## amorphous InGaZnO4, O atom (neighbours Ga at 1.83 Å (which has 4 O), Zn at 1.93 Å (4 O), Zn at 1.98 Å (5 O); 3.64 Å from the defect) at an O vacancy holding one H (charge -1; as H on metal; the missing O was bonded to 1 In, 1 Ga and 1 Zn; nearest metals Ga at 1.4 Å, In at 1.7 Å, Zn at 2.2 Å, Zn at 3.3 Å and In at 3.5 Å)
LAK ΔSCF on r2SCAN geometries results
remark: not checked against measurements; a learned potential made the glass; metals trap two of the electrons, and in HSE06 such forms are almost never as stable as charge +1; without the cell's charged background, about 0.2 eV higher per unit of positive charge
O 1s XPS binding energy shift vs. the mean over O atoms in the defect-free film: -0.23 eV

## amorphous indium gallium zinc oxide with an atomic ratio of In:Ga:Zn = 2:2:1, O atom (neighbours Ga at 1.80 Å (which has 4 O), Ga at 1.80 Å (4 O); 2.92 Å from the defect) at interstitial H (charge -1; as H on metal; nearest metals Ga at 1.7 Å, Zn at 1.8 Å, Zn at 2.7 Å, Ga at 3.0 Å and Ga at 3.1 Å)
LAK ΔSCF on r2SCAN geometries results
remark: not checked against measurements; a learned potential made the glass; usually not the lowest form at this charge; without the cell's charged background, about 0.2 eV higher per unit of positive charge
O 1s XPS binding energy shift vs. the mean over O atoms in the defect-free film: -0.24 eV

## amorphous indium gallium zinc oxide with an atomic ratio of In:Ga:Zn = 10:1:1, O atom (of a hydroxyl; neighbours Zn at 1.97 Å (which has 4 O), In at 2.28 Å (6 O), In at 2.45 Å (6 O); H at 0.992 Å; 0.99 Å from the defect) at interstitial H (charge -1; as a hydroxyl; nearest metals In at 2.6 Å, Zn at 2.6 Å, In at 2.7 Å, In at 2.8 Å and Zn at 2.9 Å)
HSE06 ΔSCF on r2SCAN geometries results
remark: a learned potential made the glass; it may ionize in a larger cell; metals trap two of the electrons, and in HSE06 such forms are almost never as stable as charge +1; without the cell's charged background, about 0.2 eV higher per unit of positive charge
O 1s XPS binding energy shift vs. the mean over O atoms in the defect-free film: 1.38 eV

## amorphous indium gallium zinc oxide with an atomic ratio of In:Ga:Zn = 3:2:1, O atom (neighbours In at 2.06 Å (which has 6 O), In at 2.12 Å (5 O), In at 2.13 Å (6 O), In at 2.18 Å (6 O)), no defects, quench #1
HSE06 ΔSCF on r2SCAN geometries results
remark: not checked against measurements; a learned potential made the glass
O 1s XPS binding energy shift vs. the mean over O atoms in the defect-free film: -0.37 eV